beta-trisilicon tetranitride, N interstitial (N_i), charge 0, spin 1/2, about Cs symmetry, nucleus: N with 1 N at 1.31 Å and 2 Si at 1.68 to 1.83 Å, part of the defect and with the most spin by HSE06 hybrid DFT → ¹⁴N HFC principal value A_ii (lowest in magnitude) -10.1 MHz, nitrogen-14 hyperfine interaction tensor eigenvalue with the middle absolute value -10.6 MHz, ¹⁴N HFC tensor principal value of greatest magnitude 62.0 MHz, core-polarization contribution to the ¹⁴N isotropic hyperfine coupling constant -23.4 MHz